DFT results

hexagonal Br₂CsI (P6₃/mmc, #194) | r²SCAN | average electron effective mass: 1.20 m_0